hybrid DFT (HSE06) predicts that the (110) surface of rock-salt BaTe in Fm-3m (5.0 Å film) has an ionization energy of 4.97 eV. In experiments on BaTe (cubic, Fm-3m), the ionisation energy is 4.8 eV (298 K, photoelectric threshold).

DFT-PBEsol predicts that trigonal MgHgZnS3 (magnesium mercury zinc sulfide) in P3m1, no. 156 has a formation energy of -0.77 eV/atom.

DFT-PBE predicts that the (111) surface of Rh2P in Fm-3m (12.7 Å film) has a work function of 4.60 eV.

DFT-PBE gives a neutral As-on-Al antisite (next to 4 P) in Al4P2AsSb in R3m (32-atom cell, from the pure elements) a formation energy of 2.29 eV.

PET-OMat-S (machine-learned potential) predicts that monoclinic InGaBAl3N6 in Cm, no. 8 has a volume of 10.8 Å³/atom.

DFT (r2SCAN) predicts that the (001) monoclinic Ni-Al compound NiAl5 surface in P2/m, no. 10 (12.9 Å thick layer) (remark: doubtful: the cells may differ in a second way, such as a distortion that only some of them made, so their differences needn't come from the stated change) has a density of states within about 0.2 eV of the Fermi level of 0.442 states/eV per atom.

DFT (LDA) gives Hf3SnZr4S16 in C2/m (remark: doubtful: it includes the strain energy of another functional's geometry) an energy of mixing from HfZrS4 and SnZrS4 in the P2/m structure of 8.656 meV/atom.

DFT (r2SCAN) predicts that a two-dimensional (2D) nanosheet of 4H-NbSe2 in P-6m2, no. 187 (5L) has a density of states within about 0.2 eV of the Fermi level of 0.840 states/eV per atom.

DFT (r2SCAN) predicts that neutral Cu in an interstitial position (Cu_i) in zinc blende GaAs (32-atom host supercell, Ga-rich regime) (remark: doubtful) has a formation energy of 2.36 eV.

MACE-MPA-0 (machine-learned potential) gives the (11-20) surface of trigonal ScCuS2 (scandium copper sulfide) in P3m1, no. 156 (9.3 Å thick layer) a surface energy of 0.61 J/m2.

DFT-PBE gives a neutral P self-interstitial (P_i) in monoclinic InGaP2 (indium gallium phosphide) in Cm, no. 8 (36-atom supercell, referenced to the pure elements) a formation energy of 2.37 eV.

DFT-PBEsol predicts that a neutral vacancy on the Te sublattice (VTe) (site 2 of 4) in trigonal Cd3SeTe2 in P3m1, no. 156 (36-atom supercell, referenced to the pure elements) has a formation energy of 2.41 eV.

PET-OMAD-S+D3(BJ) (machine-learned potential) gives GeSSe in Pc a volume of 22.8 Å³/atom.

DFT-PBE predicts that the (001) B27 TiSi surface (5.0 Å thick layer) has a work function of 4.30 eV.

DFT-PBEsol predicts that monoclinic AlGa5P5N in Cm, no. 8 has a volume of 18.3 Å³/atom.

DFT (r2SCAN) gives monoclinic Mo6C5 (molybdenum carbide) in C2/m, no. 12 a density of states within about 0.4 eV of the Fermi level of 0.584 states/eV per atom.

SevenNet-0 (machine-learned potential) predicts that N-site Ge (GeN) (site 1 of 2) in beta-Si3N4 in P63/m, no. 176 (1/16 substitution) has a substitution energy of 7.43 eV.

WC predicts that the (001) surface of monoclinic YNbO4 (yttrium niobium oxide) in P2/c, no. 13 (5.3 Å thick layer) (remark: doubtful: it includes the strain energy of another functional's geometry) has a surface energy of 0.93 J/m2.

DFT-PBE predicts that tetragonal Mn-Fe-Pt-Co compound MnFePtCo in P4mm, no. 99 has a lattice constant a of 2.915 Å, a lattice constant c of 6.253 Å, a density of 11.40 g/cm³, a mean distance to the nearest neighbour of 2.534 Å and a shortest distance between two atoms of 2.462 Å.

MACE-MPA-0+D3(BJ) (machine-learned potential) gives orthorhombic SnSO in Pna21, no. 33 (remark: doubtful: it relaxed to a cell whose proportions differ from the given one's by over 8%) a volume of 16.1 Å³/atom.

DFT (r2SCAN) predicts that the (11-20) surface of trigonal InGaAlAs3 (indium gallium aluminum arsenide) in P3m1, no. 156 (6.2 Å thick layer) has an ionization energy of 5.37 eV.

DFT (LDA) gives a neutral vacancy on the S sublattice (VS) in a sheet of WS2 (tungsten sulfide) (in-plane strain εxx = εyy = +1.2%, 36 atoms per cell) an ionization energy of 5.90 eV.

PBE0@PBE predicts that the (100) tetragonal SnGeO4 surface in P-421m, no. 113 (6.9 Å thick layer) has an ionization energy of 9.73 eV.

r²SCAN+SOC gives vanadium-site Ti (Ti_V) in orthorhombic VMoB4 (vanadium molybdenum boride) in Pmmm, no. 47 (1/4 substitution) a substitution energy of -1.25 eV.

SevenNet-l3i5 (machine-learned potential) predicts that Mo-site Fe (FeMo) in molybdenite (MoS2) in P63/mmc, no. 194 (1/8 substitution) (remark: doubtful: it includes the strain energy of another functional's geometry) has a substitution energy of 1.65 eV.

DFT-PBEsol predicts that Sr2ZrTiO6 in I4/m has a lattice constant a of 5.605 Å, a lattice constant c of 8.071 Å, a density of 5.374 g/cm³, a mean distance to the nearest neighbour of 2.094 Å and a shortest distance between two atoms of 1.956 Å.

DFT (r2SCAN) predicts that triclinic NbTa2VSe8 (niobium tantalum vanadium selenide) in P-1, no. 2 (remark: not the ground state) has a density of states within about 0.4 eV of the Fermi level of 0.447 states/eV per atom, a spin polarisation near the Fermi level of 33.32 %, a largest spin moment on one atom of 2.066 μB and an energy of mixing from NbV3Se8 and NbTa3Se8 in the C2/m structure of -30.13 meV/atom.

DFT-PBEsol gives Te-site I (ITe) (site 3 of 3) in a sheet of Hf2Te3S3 (biaxial ε∥ = +1%, doping level 1 in 12) (remark: doubtful) a substitution energy of -0.23 eV.

DFT-PBEsol gives strontiofluorite (SrF2) (remark: doubtful: it includes the strain energy of another functional's geometry) a formation energy of -3.96 eV/atom. As measured, it has a formation enthalpy of -289 kcal/mol (298 K).

DFT-PBE gives a film with its surfaces parallel to the (11-20) planes of NaBiS2 (sodium bismuth sulfide) (~8 Å slab cut parallel to {110} of the cubic parent structure, with Sb occupying the outermost Bi sites) an ionization energy of 4.78 eV.

PBE+D3(BJ) predicts that a neutral Mo-on-vanadium antisite defect (Mo_V) in hexagonal VMoS2Se2 in P-6m2, no. 187 (24-atom host supercell) (remark: doubtful) has a density of states within about 0.4 eV of the Fermi level of 0.377 states/eV per atom.

DFT-PBE predicts that the (100) orthorhombic Ga5PAs2Sb2 surface in Imm2, no. 44 (8.3 Å thick layer) has an ionization energy of 4.83 eV.